isolated slab with 6 metal-atom layers built from bulk ferroelectric Pca21 Hf0.5Zr0.5O2 in the (001) orientation, polar axis c, Hf and Zr in alternate planes, with 4 H2O taken up on each face per 26 Å² cell, faces named by its polarization as cut; HSE06 on r²SCAN+rVV10 geometries (remark: not checked against measurements; the film left that phase as it relaxed, and what it became depends on the search); slab energy in excess of the bulk crystal and free H2O at 0 K, divided by the total area of both surfaces -0.814 J m-2; energy with respect to the bulk monoclinic (P21/c) phase and isolated H2O at 0 K -156.7 meV per cation
m-ZrO2 (-101) slab in vacuum (P21/c, 4 cation layers), bare; LDA on r²SCAN+rVV10 geometries (remark: not checked against measurements; the film left that phase as it relaxed, and what it became depends on the search); surface excess energy per unit area relative to the parent crystal, averaged over both sides 1.418 J m-2; ΔE_tot w.r.t. the bulk P21/c phase 782.7 meV per cation; absolute value of the vacuum-level discontinuity across the film 0.00 eV
a free-standing (001) film of 6 cation layers cut from polar orthorhombic (Pca21) HfO2, polar axis c, in-plane lattice relaxed, with areas as cut, bare, faces named by its polarization as cut; r²SCAN+rVV10 (remark: not checked against measurements; the film left that phase as it relaxed, and what it became depends on the search); surface excess energy per unit area relative to the parent crystal, averaged over both sides 1.666 J m-2; ΔE_tot w.r.t. the bulk P21/c phase 498.9 meV per cation; vacuum-level shift on going from the negatively to the positively polarised face 0.00 eV